Calculated properties

crystal & case & method & remark & average ICOHP of the intact O–Zn back bonds before surface modification (lifted surface O bonded to 2 added H) [eV] & mean ICOHP of unbroken O–Zn backbonds after surface modification (lifted surface O bound to 2 added H) [eV] \\
\hline
surface obtained by adsorbing 12.0 HF per nm² on bare a-InGaZnO4 & A = 1.16 nm² per surface cell & r2SCAN+rVV10 & a rebuilt layer, which a real surface needn't reach; from a provisional projection; one patch of a glass that a learned potential made & -2.26 & -1.95 \\